1. Ce$_{3}$Rh$_{4}$ (10$\bar{1}$0) surface in No. 148: r2SCAN E$_{surf}$ 1.15 J m-2
2. ThReB$_{4}$ (221) surface in No. 65: r²SCAN+rVV10 E$_{surf}$ 2.64 J m-2
3. alpha-SrCN$_{2}$ (100) surface: r²SCAN+rVV10 E$_{surf}$ 0.54 J m-2
4. Al$_{2}$Se$_{3}$ (100) surface in No. 9: r2SCAN (remark: perhaps lowered by a distortion) E$_{surf}$ 0.51 J m-2
5. NdMgCu4 in F-43m, (111) surface: r2SCAN E$_{surf}$ 1.30 J m-2
6. In$_{3}$Se$_{2}$S$_{2}$ (0001) surface in No. 166: r2SCAN E$_{surf}$ 0.03 J m-2
7. Ruddlesden-Popper Sr2HfO4 in I4/mmm, (101) surface: r²SCAN+rVV10 E$_{surf}$ 1.30 J m-2
8. Cs$_{3}$Bi$_{2}$Cl$_{6}$F$_{3}$ (10$\bar{1}$0) surface in No. 164: r2SCAN E$_{surf}$ 0.15 J m-2
9. Ba2MgCu2 in Immm, (031) surface: r2SCAN E$_{surf}$ 0.43 J m-2
10. chalcopyrite BeSiAs2 in I-42d, (101) surface: r2SCAN E$_{surf}$ 1.07 J m-2
11. Lu2WO6 in P2/c, (013) surface: r2SCAN (remark: may be polar) E$_{surf}$ 1.25 J m-2
12. Nb$_{4}$ZnSi (100) surface in No. 124: r2SCAN E$_{surf}$ 2.42 J m-2
13. Ca8Mg8SiO4(AsO4)7F8 in C2, (201) surface: r2SCAN (remark: perhaps lowered by a distortion) E$_{surf}$ 0.71 J m-2
14. V$_{20}$PdSi$_{4}$C$_{7}$ (021) surface in No. 35: r2SCAN E$_{surf}$ 2.49 J m-2
15. Sr2CuTeO6 (strontium copper tellurate) in I4/m, (121) surface: r²SCAN+U+rVV10 (remark: may be polar) E$_{surf}$ 1.54 J m-2
16. CaRhIn (100) surface in No. 62: r²SCAN+rVV10 E$_{surf}$ 1.18 J m-2